We ran DFT-r2SCAN on an ultrathin sheet of GeBi2S4 (R-3m) (1-layer slab) and found that its average electron effective mass is 0.17 mₑ.

When ordered Mg0.4Zn0.6S0.4Te0.6 (R3m) is calculated with DFT-HSE06, the calculated minimum direct band gap is 1.627 eV.